Calculated properties

ordered Hg0.4Zn0.6S (space group R3m) by DFT-r2SCAN -> mean atomic volume 22.0 A^3/atom
Hf4AgCu (space group P4/mmm) by DFT-HSE06 -> calculated E_gap 0.00 eV
Ca2 Ge1 Hg2 Si1 (space group P-6m2) by DFT-r2SCAN (remark: without LO-TO splitting) -> highest Γ-point phonon frequency 264 cm^-1
Ir1 Pt1 Ta1 Zn1 (space group I-4m2) by BEEF-vdW -> enthalpy of formation -0.55 eV atom⁻¹
Au1 Sn1 (space group P21/m) by DFT (LDA) -> lowest ω_opt(Γ) (< 0 if imaginary) 49.35 cm^-1
Lu4 S3 Se1 Te3 (space group C2) by DFT-PBEsol (remark: doubtful) -> average high-frequency dielectric constant 9.992, n_avg (long-wavelength limit, mean over directions) 3.161
Al2 Ba1 Bi2 O7 (space group R32), -0.75% biaxial strain in the (0001) plane by DFT-HSE06 -> mean atomic volume 17.6 A^3/atom
Cd1 F6 Pb1 (space group R-3), -1.5% biaxial strain in the (0001) plane by PET-MAD-S 1.6 (machine-learned potential) -> lowest ω_opt(Γ) (< 0 if imaginary) 84.30 cm^-1
Hf2NbC3 (space group P-3m1), -0.8% uniaxial strain along [0001] by DFT-r2SCAN -> a 3.245 Å, unit-cell edge length c 7.881 Å, density 11.22 g/cc, mean nearest-neighbour distance 2.280 Å, minimum first-shell coordination distance d_min of Nb 2.261 Å, largest Nb–ligand distance in the first coordination shell 2.261 Å
Ag2 Ba3 Mg1 (space group P4/mmm), on the lattice of Ca3MgAg2 by DFT-r2SCAN -> c-axis resistivity–mean free path product 12.03 10⁻¹⁶ Ω m²
TiSi3C4 (space group P-4m2) by GFN1-xTB (tight binding) -> θD from elastic constants 754.2 K
MnFe3 (space group P63/mmc) by DFT-r2SCAN -> lowest ω_opt(Γ) (< 0 if imaginary) 46.88 cm^-1
Ge1 P1 Te3 (space group R-3), +3% biaxial strain in the (0001) plane, other dimensions held by rVV10 (remark: without LO-TO splitting) -> highest Γ-point phonon frequency 262 cm^-1
B2 Co3 Sc1 (space group P6/mmm), +1% uniaxial strain along [11-20] by MACE-MPA-0 (machine-learned potential) -> strain energy 0.918 meV/atom, uniaxial tensile stress (negative in compression) 2.877 GPa
Ca1 Cu1 Ni1 Si2 (space group I-4m2) by MACE-MPA-0 (machine-learned potential) -> C44 61.31 GPa, νH 0.271, isotropic aggregate VP 6.021 km/s, transverse acoustic velocity vT in polycrystalline form 3.375 km/s, θD from elastic constants 444.4 K
As1 O8 P1 Tl6 (space group P3) by DFT-PBEsol -> enthalpy of formation -1.30 eV atom⁻¹
GaAlO2 (space group R-3m), +2.4% uniaxial strain along [1-100], other dimensions held by DFT-PBEsol -> average DOS within approximately ±0.2 eV of the Fermi level 0.034 states/eV per atom, strain energy 5.814 meV/atom, uniaxial tensile stress (negative in compression) 7.214 GPa
Ag2 Cu1 Sb1 Te4 (space group I-42m), +1% uniaxial strain along [100] by DFT-r2SCAN -> average DOS within approximately ±0.2 eV of the Fermi level 0.356 states/eV per atom, strain energy 0.241 meV/atom, uniaxial tensile stress (negative in compression) 0.242 GPa
TiRuFeAl (space group I-4m2) by vdW-DF-cx -> calculated E_gap 0.00 eV
PtPdAgSb (space group F-43m) by DFT-PBEsol -> lowest ω_opt(Γ) (< 0 if imaginary) 101.3 cm^-1
Ba1 Cu2 (space group P6/mmm), on the lattice of BaAu2 by DFT-r2SCAN -> lowest ω_opt(Γ) (< 0 if imaginary) 37.04 cm^-1
Ga5P3Sb2 (space group R3m) by DFT-HSE06 -> mean atomic volume 23.6 A^3/atom
ordered Mg0.75Zn0.25O (space group Pmmm), -2.4% biaxial strain in the (001) plane by DFT-PBEsol -> lowest ω_opt(Γ) (< 0 if imaginary) 151.4 cm^-1, mean phonon thermal conductivity κph at a temperature of 300 K 23.64 W m⁻¹ K⁻¹, mean phonon thermal conductivity κph at 300 K, excluding phonon-isotope scattering 24.70 W m⁻¹ K⁻¹
Cs4 S4 Se1 Te1 (space group Cm) by r2SCAN+D3(BJ)-ATM -> electron effective mass 0.61 m_0
TaPd6Al (space group P4/mmm) by r2SCAN+D3(BJ) -> enthalpy of formation -0.61 eV atom⁻¹
Ag1 Cu1 (space group P4/mmm) by EAM (force field) (remark: without LO-TO splitting) -> highest Γ-point phonon frequency 208 cm^-1
Sc2InAlN4 (space group R3m) by DFT-PBEsol -> directionally averaged hole effective mass (harmonic mean) 0.608 m_0, Voigt–Reuss–Hill shear modulus 135.1 GPa, VRH Young's modulus 334.4 GPa, C11 411.1 GPa, C12 127.7 GPa
Cu1 Gd1 Ge2 Mn1 (space group I-4m2), -3.6% biaxial strain in the (100) plane by DFT-PBEsol -> average DOS within approximately ±0.2 eV of the Fermi level 0.549 states/eV per atom, degree of spin polarisation around EF -25.32 %, largest local magnetic moment (spin contribution) 7.058 Bohr magnetons, strain energy 28.78 meV/atom, ⟨σ∥⟩ (tension positive) -7.992 GPa
ZrSnPtS6 (space group P3m1), +1.5% shear strain between [11-20] and [1-100] by r2SCAN+D3(BJ) -> calculated lowest direct band-gap energy E_dir 1.486 eV
YInO2S (space group P4mm) by HSE06+BSE -> real part of the complex refractive index at 589 nm with excitonic effects 2.317
Hg5 Mg2 S7 (space group R3m), +3% shear strain between [0001] and [1-100] by DFT-HSE06 -> lowest ω_opt(Γ) (< 0 if imaginary) 17.13 cm^-1
Ge1 Se1 Sn1 Te1 (space group P4mm), at 1.5 GPa by HSE12s (remark: doubtful: the cell's symmetry or starting geometry may have kept it from a lower structure) -> mean atomic volume 27.1 A^3/atom